Calculations on the short-circuited TiN(111)/wz-Al0.67Sc0.33N(0001)/TiN(111) heterostructure with each electrode terminated by its Ti plane (8 cation planes thick, ordered alloy with zigzag chains of the rarer cation, rock-salt TiN strained to fit the film, abrupt single-domain model, with Hf in place of all the outermost cations at its top interface, polarized away from the top interface, at the interface that the polarization points toward) with r2SCAN+rVV10 (remark: not checked against measurements; the electrode is strained by up to 5.6%) yield an area-normalised count of contacts from film scandium to electrode titanium of 25.3 per nm², a shortest contact distance between film Sc and electrode Ti atoms of 2.78 Å, a mean contact distance between the film's scandium and the electrode's titanium atoms of 3.69 Å, an area-normalised count of contacts from film aluminum to electrode titanium of 21.7 per nm², a shortest contact distance between film Al and electrode Ti atoms of 3.01 Å and a mean contact distance between the film's aluminum and the electrode's titanium atoms of 3.03 Å.